DFT results

gaseous CH3OO, name: methylperoxyl radical; ωB97M-V without VV10//ωB97X-D3(BJ); μ 2.75 D